Calculated properties

Si vacancy with added 2 H near the interface of HfO2/SiO2 on Si0.75Ge0.25(001) strained to Si, 3.1 Å into the Si0.75Ge0.25 from interface 1, the upper (001) face of Si0.75Ge0.25 against SiO2 / HSE (remark: one site in one model; the defect moves or rebonds away from this site; not checked against measurements) / binding energy (positive if bound) relative to 2 separate atoms of interstitial H 6.6 Å into the Si0.75Ge0.25 (Fermi level at mid-gap of Si0.75Ge0.25) 4.72 eV / binding energy (positive if bound) relative to 2 separate atoms of interstitial H 6.6 Å into the Si0.75Ge0.25 (Fermi level at the CBM of Si0.75Ge0.25) 3.25 eV